Computed values

| formula | symmetry | case | theory | remark | result |
|---|---|---|---|---|---|
| monoclinic HfO2 | P21/c | Ta–Sc defect pair (TaHf–ScHf), lowest-energy configuration for each charge state | HSE | the supercell may bias an open shell's anisotropy; not checked against measurements | lowest diagonal component of the elastic dipole tensor in its principal axes, for charge state +1 and a Fermi level at the valence band edge (positive if it swells the crystal) -8.4 eV; second-largest principal value of the elastic dipole tensor P_ij at q = +1 with the Fermi level at the valence band edge (positive sign for expansion) -3.0 eV; most positive principal value of the elastic dipole tensor for charge state +1, Fermi level pinned at the VBM (positive for an expansive defect) -2.2 eV |
| α-quartz SiO2 | - | Mg–Hf defect pair (MgSi–HfSi), lowest-energy configuration for each charge state | HSE | the pair may not be bound; not checked against measurements | lowest diagonal component of the elastic dipole tensor in its principal axes, for charge state -2 and a Fermi level at the valence band edge (positive if it swells the crystal) -0.5 eV; second-largest principal value of the elastic dipole tensor P_ij at q = -2 with the Fermi level at the valence band edge (positive sign for expansion) 6.4 eV; most positive principal value of the elastic dipole tensor for charge state -2, Fermi level pinned at the VBM (positive for an expansive defect) 16.0 eV |
| monoclinic ZrO2 | - | Mg–C defect pair (MgZr–CO), lowest-energy configuration for each charge state | r²SCAN | not checked against measurements | lowest diagonal component of the elastic dipole tensor in its principal axes, for charge state +2 and a Fermi level at the valence band edge (positive if it swells the crystal) -2.2 eV; second-largest principal value of the elastic dipole tensor P_ij at q = +2 with the Fermi level at the valence band edge (positive sign for expansion) 0.5 eV; most positive principal value of the elastic dipole tensor for charge state +2, Fermi level pinned at the VBM (positive for an expansive defect) 3.8 eV |
| beta-Ga2O3 | C2/m | Ca on Ga's site next to Hf on Ga's site, in its lowest form at each charge | HSE | the supercell may bias an open shell's anisotropy; not checked against measurements | lowest diagonal component of the elastic dipole tensor in its principal axes, for charge state +1 and a Fermi level at the valence band edge (positive if it swells the crystal) 19.9 eV; second-largest principal value of the elastic dipole tensor P_ij at q = +1 with the Fermi level at the valence band edge (positive sign for expansion) 25.0 eV; most positive principal value of the elastic dipole tensor for charge state +1, Fermi level pinned at the VBM (positive for an expansive defect) 28.2 eV |
| diamond cubic Si | Fd-3m | Li–Pt defect pair (Li_{i}–Pt_{Si}), lowest-energy configuration for each charge state | HSE | the spin is unsure | lowest principal elastic dipole moment at charge 0 (positive sign: defect expands the lattice) -3.9 eV; middle principal value of the elastic dipole tensor P_ij at q = 0 (positive = expands the crystal) 1.8 eV; maximum eigenvalue of the elastic dipole tensor P_ij for q = 0 (positive = expansive) 9.7 eV |
| β-Si3N4 | P63/m | Ti–Mg defect pair (TiSi–MgSi), lowest-energy configuration for each charge state | HSE | not checked against measurements | lowest diagonal component of the elastic dipole tensor in its principal axes, for charge state -2 and a Fermi level at the valence band edge (positive if it swells the crystal) 20.8 eV; second-largest principal value of the elastic dipole tensor P_ij at q = -2 with the Fermi level at the valence band edge (positive sign for expansion) 24.9 eV; most positive principal value of the elastic dipole tensor for charge state -2, Fermi level pinned at the VBM (positive for an expansive defect) 36.3 eV |
| alpha-Al2O3 | R-3c | Zr–F defect pair (ZrAl–FO), lowest-energy configuration for each charge state | r²SCAN | the supercell may bias an open shell's anisotropy; not checked against measurements | lowest diagonal component of the elastic dipole tensor in its principal axes, for charge state -1 and a Fermi level at the valence band edge (positive if it swells the crystal) 14.3 eV; second-largest principal value of the elastic dipole tensor P_ij at q = -1 with the Fermi level at the valence band edge (positive sign for expansion) 26.6 eV; most positive principal value of the elastic dipole tensor for charge state -1, Fermi level pinned at the VBM (positive for an expansive defect) 36.9 eV |
| wurtzite ZnO | P63mc | Cr on Zn's site, in its lowest form at each charge | HSE | not checked against measurements | lowest diagonal component of the elastic dipole tensor in its principal axes, for charge state +1 and a Fermi level at the valence band edge (positive if it swells the crystal) -0.7 eV; second-largest principal value of the elastic dipole tensor P_ij at q = +1 with the Fermi level at the valence band edge (positive sign for expansion) 1.2 eV; most positive principal value of the elastic dipole tensor for charge state +1, Fermi level pinned at the VBM (positive for an expansive defect) 4.9 eV |
| wurtzite GaN | - | Cd–Be defect pair (CdGa–BeGa), lowest-energy configuration for each charge state | r²SCAN | not checked against measurements | lowest diagonal component of the elastic dipole tensor in its principal axes, for charge state -1 and a Fermi level at the valence band edge (positive if it swells the crystal) -2.1 eV; second-largest principal value of the elastic dipole tensor P_ij at q = -1 with the Fermi level at the valence band edge (positive sign for expansion) 1.3 eV; most positive principal value of the elastic dipole tensor for charge state -1, Fermi level pinned at the VBM (positive for an expansive defect) 4.6 eV |
| Ge-I | - | substitutional Pd (PdGe), lowest-energy configuration for each charge state | r²SCAN | the spin is unsure | lowest diagonal component of the elastic dipole tensor in its principal axes, for charge state -1 and a Fermi level at the valence band edge (positive if it swells the crystal) -6.0 eV; second-largest principal value of the elastic dipole tensor P_ij at q = -1 with the Fermi level at the valence band edge (positive sign for expansion) -1.6 eV; most positive principal value of the elastic dipole tensor for charge state -1, Fermi level pinned at the VBM (positive for an expansive defect) 7.4 eV |
| 4H-SiC | - | vacancy–S defect pair (VSi–SSi), at the lowest point of the migration energy curve | GGA-PBEsol | a rival form or path lies close; the supercell may bias an open shell's anisotropy; not checked against measurements | lowest diagonal component of the elastic dipole tensor in its principal axes, for charge state +1 and a Fermi level at the valence band edge (positive if it swells the crystal) -30.1 eV; second-largest principal value of the elastic dipole tensor P_ij at q = +1 with the Fermi level at the valence band edge (positive sign for expansion) -8.7 eV; most positive principal value of the elastic dipole tensor for charge state +1, Fermi level pinned at the VBM (positive for an expansive defect) -0.7 eV |
| wurtzite AlN | - | vacancy–Sc defect pair (VAl–ScAl), lowest-energy configuration for each charge state | DD-r2SCAN | not checked against measurements | lowest diagonal component of the elastic dipole tensor in its principal axes, for charge state -1 and a Fermi level at the valence band edge (positive if it swells the crystal) -0.2 eV; second-largest principal value of the elastic dipole tensor P_ij at q = -1 with the Fermi level at the valence band edge (positive sign for expansion) 22.4 eV; most positive principal value of the elastic dipole tensor for charge state -1, Fermi level pinned at the VBM (positive for an expansive defect) 22.9 eV |
| zinc-blende GaP | - | Ir-for-Ga substitution (IrGa), lowest-energy configuration for each charge state | DD-r2SCAN | not checked against measurements | lowest diagonal component of the elastic dipole tensor in its principal axes, for charge state +1 and a Fermi level at the valence band edge (positive if it swells the crystal) -3.7 eV; second-largest principal value of the elastic dipole tensor P_ij at q = +1 with the Fermi level at the valence band edge (positive sign for expansion) -3.5 eV; most positive principal value of the elastic dipole tensor for charge state +1, Fermi level pinned at the VBM (positive for an expansive defect) 2.7 eV |
| cubic Y2O3 | Ia-3 | interstitial Ag, in the lowest form on its migration path | GGA-PBEsol | a rival form or path lies close; not checked against measurements | lowest diagonal component of the elastic dipole tensor in its principal axes, for charge state +1 and a Fermi level at the valence band edge (positive if it swells the crystal) 8.3 eV; second-largest principal value of the elastic dipole tensor P_ij at q = +1 with the Fermi level at the valence band edge (positive sign for expansion) 12.5 eV; most positive principal value of the elastic dipole tensor for charge state +1, Fermi level pinned at the VBM (positive for an expansive defect) 12.5 eV |
| cubic CdTe | - | B at an interstitial site (B_{i}), at the lowest point of the migration energy curve | GGA-PBEsol | not checked against measurements | lowest diagonal component of the elastic dipole tensor in its principal axes, for charge state +3 and a Fermi level at the valence band edge (positive if it swells the crystal) 15.2 eV; second-largest principal value of the elastic dipole tensor P_ij at q = +3 with the Fermi level at the valence band edge (positive sign for expansion) 15.2 eV; most positive principal value of the elastic dipole tensor for charge state +3, Fermi level pinned at the VBM (positive for an expansive defect) 16.7 eV |
| rhombohedral perovskite LaAlO3 | - | He at an interstitial site (He_{i}), at the lowest point of the migration energy curve | r²SCAN | rough, as the host's stress is far from linear; depends on the cell's size; not checked against measurements | lowest principal elastic dipole moment at charge 0 (positive sign: defect expands the lattice) 2.2 eV; middle principal value of the elastic dipole tensor P_ij at q = 0 (positive = expands the crystal) 8.4 eV; maximum eigenvalue of the elastic dipole tensor P_ij for q = 0 (positive = expansive) 11.8 eV |